A Zn atom (bonded to 4 O; 3.49 Å from the defect) at an O vacancy holding one H (charge +1; as H on metal; the missing O was bonded to 2 Ga and 1 Zn; nearest metals Ga at 1.7 Å, Zn at 1.8 Å, Ga at 3.0 Å, Zn at 3.5 Å and Zn at 3.5 Å) in gallium zinc oxide (amorphous, 1 Ga per 5 Zn) was studied in DFT-r2SCAN (remark: such values missed their lab check; a learned potential made the glass; includes a lasting rearrangement of the glass), where its QCC C_Q for Zn-67 equals -27.2 MHz and its quadrupolar asymmetry equals 0.39.
Within r2SCAN+rVV10, the band of the Si-O stretch of OH bonded to Si (mixed with the motion of the slab's own bonds; one mode per cell) at the reacting site before the step O-SiH3* + H2O → O-SiH2(OH)* + H2 (earlier: SiH3(NiPr2) binds at O-H and loses NiPr2 as HNiPr2) on α-cristobalite SiO2(101) with a single-silanol density of 4.9 nm⁻² (1.6 nm² supercell) is found to have an average length of the stretching bonds of 1.627 angstrom, a bond-parallel Cartesian force constant k∥ between the two bonded atoms of 26.7 eV/Å² and a proportion of the band due to the named motion of 51 %.
H2 adsorbed on a full inhibitor layer of benzotriazole (bound by benzotriazole + OH* → C6H4N3* + H2O; 3.6 per nm²) on amorphous Al2O3 film surface with an areal OH density of 7.2/nm² (1.11 nm² surface unit cell) was studied in rev-vdW-DF2//r2SCAN+rVV10 (remark: r2SCAN+rVV10 missed its lab check on layers' densities and losses; includes a surface proton's move; one patch of a glass that a learned potential made; the slab has a lower form), where its molecular adsorption energy (negative if bound) equals -0.17 eV.
Within B3LYP-D4/C-PCM with no outer waters, aqueous-phase [Ni(SO4)(OH)(H2O)4]− (octahedral, triplet, ligand bound by 1 sulfuryl O; ligand, in any protonation state: sulfate) is found to have a bond length from Ni to the ligand's sulfuryl O of 2.083 Å, a Ni–OOH distance of 1.998 angstrom, a min. Ni–water bond length of 2.111 angstrom and a Ni–H2O bond length (max) of 2.177 angstrom.
Within r2SCAN + harmonic transition-state theory, a regular O atom near the interface of amorphous Al2O3 on β-Ga2O3(-201) (2.6 Å into the amorphous Al2O3 from interface 2, total charge +1, reaction: O-H → H on another O, sought towards the channel's middle) (remark: one path at one site in one model; only H's modes are counted, with one too many at the saddle; no tunnelling; not checked against measurements) is found to have a forward-rate isotope ratio, H over D, at T = 125 °C of 1.3 and a forward-rate isotope ratio, H over D, at T = 400 °C of 1.2.
Within scalar-relativistic Hartree-Fock, a free pair of neutral potassium and rhenium atoms (state: lowest found, energy reference: free atoms) (remark: not checked against measurements; lacks spin-orbit coupling, which matters here) is found to have an E_int at R = 2.8 Å of 1.124 eV.
Within r2SCAN+rVV10//rev-vdW-DF2, the conversion of adsorbed RuHCl(CO)3 and adsorbed hydrogen into adsorbed RuCl(CO)3 and adsorbed H2 on Ru(0001) (remark: this method puts whole depositions too far uphill; a ligand is bound by another atom than usual) is found to have a reaction energy with each species adsorbed separately of 0.16 eV.
gaseous GaH2F⁻ (doublet, anion of: fluorodihydridogallium) was studied in ωB97X-D3(BJ), where its net Hirshfeld charge on the Ga atom equals -0.12 e, its Hirshfeld (stockholder) charge of each H atom equals -0.22 e, its net Hirshfeld charge on the F atom equals -0.44 e, its Hirshfeld ρs(Ga) equals 0.81, its Hirshfeld Nα − Nβ for each H atom equals 0.07 and its Hirshfeld ρs(F) equals 0.05.
Within r2SCAN-D4//ωB97X-D3(BJ), the I⁻ + InI⁺ ion-pair channel of gas-phase InI2 under electron impact (remark: not checked against measurements) is found to have a 0 K thermochemical limit for the reaction of 6.90 eV.
Within DD-PBE0 on HSE06 geometries, a B–B defect pair (B(Si)–B(Si)) in 4H-SiC (4H polytype, charge -1, spin 1/2, on the hexagonal site of Si and the hexagonal site of Si, about C1 symmetry, nucleus: C with 1 B at 1.67 Å and 2 Si at 1.87 Å, with the most spin) is found to have an isotropic ¹³C hyperfine coupling constant of 62.0 MHz, an anisotropic ¹³C HFC A_aniso (A∥ = A_iso + 2A_aniso) of 51.4 MHz and a Voronoi spin population of the atom of 0.567 electrons.
Within r2SCAN on r2SCAN+rVV10 geometries, the reaction Si-O + H2 → Si-H + H-O of one molecule with one Si-O bond in methylated silica glass (SiCOH) with three Si atoms per methyl group (simulation cell Si30C10O55H30) (one representative site, d(Si–O) = 1.6 Å, ∠Si–O–Si = 164°, attacked Si bound to 4 O, leaving O to 2 Si) (remark: not checked against measurements; the glass is a bond-switching model) is found to have an energy of the pre-reaction complex relative to the gas-phase molecule and the bare glass of 0.02 eV.
Within r2SCAN-D4//ωB97X-D3(BJ), the gas-phase dissociation W(O)Me2 → WMe2 + O (remark: not checked against measurements; a ground state's spin is unsure) is found to have a BDE at 0 K of 7.73 eV.
the gas-phase dissociative electron attachment e⁻ + B(tBu)Cl2 → BCl2 + tBu⁻ was studied in PBE0-D3(BJ)//ωB97X-D3(BJ) (remark: not checked against measurements), where its 0 K thermochemical limit for the reaction equals 4.14 eV.
The reaction N-H* + Ru(tmm)(CO)3 → N-Ru(CO)3(tmm·H)* (Ru(tmm)(CO)3 = tricarbonyl(trimethylenemethane)ruthenium) at a full inhibitor layer of HCOOH (bound by HCOOH + NH2* → CHO2* + NH3; 4.3 per nm²), less one molecule per cell, on a-Si3N4 surface bearing 4.3 NH2 groups and 4.3 NH groups per nm² (1.16 nm² surface unit cell, gas-phase pressure of 10 Pa) was studied in transition-state theory on rev-vdW-DF2//r2SCAN+rVV10 (remark: not checked against measurements; from a constrained structure, not a true saddle; its edge-sharing tetrahedra may be unusually reactive; one patch of a glass that a learned potential made; the slab has a lower form; the true top may be higher; with estimated vibrations), where its log10(k/s⁻¹) from the adsorbed state at 250 °C equals -0.2.
Within DFT-PBEsol, a Mn atom occupying a Ga lattice site (Mn(Ga)) in wurtzite GaN (space group P6_3mc) (charge state -1, 5 unpaired electrons) is found to have a shortest Mn–N distance around Mn (×4) of 2.04 angstrom and a spring constant along the Mn–N axis for each of the 4 nearest N atoms of 6.3 eV/Å².
the gas-phase ion-pair formation e⁻ + Hf(NEt2)4 → Hf(NEt2)3⁺ (rearranged) + NEt2⁻ + e⁻ was studied in ωB97M-V//ωB97X-D3(BJ) (remark: not checked against measurements), where its 0 K thermochemical limit for the reaction equals 8.09 eV.
gaseous TiCl3(NCO) (name: trichloro(isocyanato)titanium) was studied in binary-encounter-Bethe (BEB) theory on Hartree-Fock orbitals with an ωB97M-V threshold (remark: not checked against measurements; Hartree-Fock's electronic state may differ from DFT's), where its maximum total electron ionization cross section σ_max equals 15.3 Å² and its electron energy at the ionization cross section maximum equals 80 eV.
Within PBE0-D3(BJ) on r2SCAN+rVV10 geometries, one N2 molecule in amorphous HfO2 (at one cell's lowest site, centred 1.79 Å from the nearest atom of the undisturbed glass, closest contact N to O 2.26 Å) (remark: not checked against measurements; a learned potential made the glass; bonds of the glass change; for the intact gas, which may also react with the glass) is found to have a binding energy of the dissolved species in the host (free gas as zero, negative if bound) of 1.81 eV.
a single copper adatom at a close-packed step of Mo(110) was studied in transition-state theory on PBEsol with r2SCAN+rVV10's prefactor (remark: the same calculation in r2SCAN+rVV10 missed its lab check on barriers; the prefactor is assumed, and may be tenfold off), where its exchange-mediated step-descent rate per path, 25 °C equals 8e-06 s⁻¹, its exchange-mediated step-descent rate per path, 100 °C equals 0.022 s⁻¹, its exchange-mediated step-descent rate per path, 250 °C equals 180 s⁻¹ and its exchange-mediated step-descent rate per path, 400 °C equals 27000 s⁻¹.
PF adsorbed on the Al/Ir termination of IrAl(110) was studied in RPBE//rev-vdW-DF2 (remark: the same calculation in rev-vdW-DF2 missed its lab check; an adsorbate has partly split), where its reaction energy to form it from the gases HF, PH3 and H2 equals -1.42 eV.
Within ωB97M(2)//PBE0-D3(BJ), the gas-phase reaction OCHNCO → NHCO + CO (remark: not checked against measurements) is found to have a heat of reaction, ΔH, at 298 K of -7.7 kJ mol⁻¹.
A Ti atom occupying an In lattice site (Ti(In)) in zinc-blende InP ([defect] = 1×10²⁰ cm⁻³, q = +1, ignoring scattering from mobile carriers) was studied in HSE06 (partly with r2SCAN force constants) + T-matrix and Boltzmann transport (remark: the same calculation in r2SCAN missed its lab check on dopants that give free carriers; the defect's scattering is probably a little low), where its mean inverse phonon lifetime at 0.5 THz from defect-induced force-constant changes alone equals 0.039 ns⁻¹, its mean inverse phonon lifetime at 1 THz from defect-induced force-constant changes alone equals 0.96 ns⁻¹, its mean inverse phonon lifetime at 1.5 THz from defect-induced force-constant changes alone equals 7.8 ns⁻¹, its mean inverse phonon lifetime at 2 THz from defect-induced force-constant changes alone equals 26 ns⁻¹ and its mean inverse phonon lifetime at 3 THz from defect-induced force-constant changes alone equals 23 ns⁻¹.
the gas-phase dissociative electron attachment e⁻ + AlMe(O2CH) → Al(O2CH)⁻ (rearranged) + CH3 was studied in ωB97M-V//ωB97X-D3(BJ) (remark: not checked against measurements), where its 0 K thermochemical limit for the reaction equals 1.73 eV.
Within DFT-HSE06, Hf2PbC (space group P63/mmc) (r2SCAN structure) is found to have a product of bulk resistivity and electron mean free path for current along a, with constant mean free path of 9.99 ×10⁻¹⁶ Ω m², a (ρ₀λ)_c, constant mean free path of 38.6 ×10⁻¹⁶ Ω m² and a ρ×λ figure of merit (constant mean free path, from the isotropic average of the conductivity tensor) of 13.3 ×10⁻¹⁶ Ω m².